First-principles data

Formula	Symmetry	System	Theory	Remark	E_sol at the solubility limit [eV]	Solute relaxation volume [Å³ per solute atom]
Cu3Ni	Pm-3m	isolated Sn solute atom	DFT (r2SCAN)	it replaces Cu	0.21	9.4
CoSn	P6/mmm	dilute Al solute	DFT (r2SCAN)	it replaces Sn	0.38	-6.3
orthorhombic NiGe	Pnma	dilute Ti solute	DFT (r2SCAN)	it replaces Ge	1.69	0.7
B2 AlNi	Pm-3m	isolated P solute atom	DFT (r2SCAN)	it replaces Al	0.89	-1.9